ScPtGaAl, (110) film, about 12 Å thick (on the ordered crystal's own axes); rev-vdW-DF2; DOS near EF (about ±0.2 eV): 0.532 states/eV per atom